At the r2SCAN with a full core hole level, an O atom (neighbours Ga at 1.81 Å (which has 4 O), Zn at 1.96 Å (4 O), Zn at 1.96 Å (4 O); 2.81 Å from the defect) at an O vacancy (charge 0; the missing O was bonded to 1 In, 1 Ga and 2 Zn; nearest metals In at 1.7 Å, Ga at 1.7 Å, Zn at 2.4 Å, Zn at 2.8 Å and In at 3.6 Å) in a-InGaZnO$_4$ (broadened by 1 eV, energy scale aligned to the experimental peak of ZnO) (remark: not checked against measurements; a learned potential made the glass) shows an oxygen K-edge photoabsorption cross section at peak 1 of 5 of 0.79 Mb, a σ$_{abs}$ at O K-edge peak 2 of 5 of 0.87 Mb, an O K-edge absorption cross section at the 3rd of 5 peaks of 0.72 Mb, an oxygen K-edge X-ray absorption cross section at peak 4 of 5 of 0.78 Mb and an oxygen K-edge X-ray absorption cross section at peak 5 of 5 of 0.49 Mb.